r2SCAN+rVV10 run on Ag2In3 (C2/m) (remark: doubtful: it includes the strain energy of another functional's geometry) finished: ΔEf = 0.00 eV per atom
PET-OMat-S (machine-learned potential) run on Ag4Zn5 (I4/mmm) finished: ΔEf = -0.05 eV per atom